{"formula": "h-BN", "case": "B vacancy defect (Vac_B), -3 charge state, lattice parameters fixed at experimental values", "xc": "r2SCAN", "remark": "such values missed their lab check", "initial-state N 1s core-level shift (CLS, binding-energy scale) from pristine bulk for one atom in the shell 3.9 Å from the defect center, higher in value of the shell's 2 site classes [eV]": -2.72}
{"formula": "beta-Si3N4", "sg": "P6_3/m", "case": "complex formed by a H interstitial and B on the Si site (H_i–B_Si), q = 0", "xc": "r2SCAN", "remark": "such values missed their lab check", "initial-state N 1s core-level binding energy shift relative to the pristine crystal for an atom 3.8 Å from the defect center [eV]": -0.08, "initial-state N 1s core-level binding energy shift relative to the pristine crystal for an atom 4.2 Å from the defect center [eV]": -0.18}